First-principles data

BiSbSc₂ (space group R3̄m, #166), neutral vacant scandium site (VSc), 28-atom cell, from the pure elements by WC (remark: doubtful: it includes the strain energy of another functional's geometry) -> formation energy 3.39 eV
CaSe₄Sr₃ (space group Pm3̄m, #221), barium at the strontium position (BaSr), 1 in 12 by DFT (LDA) (remark: doubtful: it includes the strain energy of another functional's geometry) -> substitution energy 0.30 eV
S₄TaTl₃ (space group I4̄3m, #217) by DD-r2SCANH -> calculated widest gap near the Fermi level 3.628 eV, calculated gap between filled and empty levels 3.628 eV [lab value: optical gap 2.6 eV (optical transmittance edge)]
orthorhombic B₂Ru, indium at the ruthenium position (InRu), 1 in 8 by DFT-r2SCAN -> density of states within about 0.4 eV of the Fermi level 0.278 states/eV per atom
As₆GaIn₅ (space group P3m1, #156), neutral vacant indium site (VIn) (site 1 of 5), 36-atom cell, from the pure elements by DFT (LDA) (remark: doubtful: it includes the strain energy of another functional's geometry) -> formation energy 3.44 eV
AlCa₄Sn₃(101) slab (space group I4/mcm, #140), 10.6 Å film by DFT-PBEsol -> surface energy 0.84 J/m²
BiSO (space group I4/mmm), (100) surface, 3.9 Å film by SOGGA -> ionization potential 5.14 eV
CrInPd₆ (space group P4/mmm, #123), neutral indium on the chromium site (InCr), 32-atom cell by DFT-HSE06 -> density of states within about 0.4 eV of the Fermi level 0.547 states/eV per atom, spin polarisation near the Fermi level 4.98 %, net spin moment of the cell 3.023 μB, largest spin moment on one atom 3.546 μB
Cu₅Ni₂Pt (space group Pbam, #55), silver at the platinum position (AgPt), 1 in 4 by DFT (LDA) -> density of states within about 0.4 eV of the Fermi level 0.801 states/eV per atom
HgSe (space group Pnma, #62), sheet, 1 layer by rVV10 -> ionization potential 5.31 eV [lab value: HgSe (F-43m): ionisation energy 5.8 eV (photoelectric threshold)]
CaIn₄MgNi₂(010) slab (space group Amm2, #38), 6.3 Å film by DFT-r2SCAN -> mean distance to the nearest neighbour 2.639 Å, distance between the film's outermost nuclei 4.443 Å, shortest distance between two atoms 2.555 Å
beta-O₇Si₂Y₂ (space group C2/m, #12), niobium at the silicon position (NbSi), 1 in 6 by AM05 -> net spin moment of the cell 0.999 μB, largest spin moment on one atom 0.629 μB